{"compound": "Ti8Sn", "space_group": "I4/mmm", "method": "DFT (r2SCAN)", "D(E) averaged from about 0.4 eV below to about 0.4 eV above E_F [states/eV per atom]": 1.192}